We ran r²SCAN+rVV10+SOC on C3Ta2Zr (space group C2/c) and found that its calculated bandgap energy is 0.00 eV.
We ran DFT-HSE06 on Sc2SiTe (space group R-3m) and found that its calculated bandgap energy is 0.00 eV.